DFT-r2SCAN gives TaVN2 (P-6m2) a C44 of 243.7 GPa, a VRH Poisson's ratio of 0.204, a longitudinal sound velocity vl (polycrystalline) of 7.853 km s⁻¹, a polycrystalline transverse sound velocity of 4.790 km s⁻¹ and a ΘD (elastic) of 738.0 K.
DFT-PBEsol predicts that Co2LaB2 (I4/mmm, tetragonal) (under uniaxial strain of +2% in the [001] direction) has a lattice parameter along the a axis of 3.543 Å, a unit-cell edge length c of 10.34 Å, a crystallographic density Dx of 7.126 g/cm^3, a ⟨dNN⟩ of 2.183 Å, a shortest La nearest-neighbour distance of 3.042 Å and a longest La–X distance (X = first-shell neighbor) of 3.543 Å. Experiment gives unstrained Co2LaB2 (I4/mmm) a = 3.617 Å (298 K).
HSE06@PBE predicts that AlYN2 (P3m1, trigonal) (+2% biaxial strain in (0001), no Poisson relaxation) has a calculated energy band gap of 2.80 eV.
DFT (LDA) predicts that wurtzite aluminum nitride has a hole effective mass mh* harmonically averaged over directions of 0.682 m₀, a VRH shear modulus G of 123.8 GPa, an E_Hill of 310.7 GPa, a C11 of 396.2 GPa, a C12 of 144.5 GPa and a C13 of 112.8 GPa. In experiments on it, the shear modulus is 131 GPa, the Young's modulus is 340 GPa, the C11 is 410 GPa, the C12 is 148.5 GPa (single crystal, ultrasonic pulse-echo) and the C13 is 99 GPa (wurtzite, 298 K).